When tetragonal MnNi7As2 (I4/mmm, No. 139) is calculated with DFT (r2SCAN), the magnetization M is 0.0 μB per atom.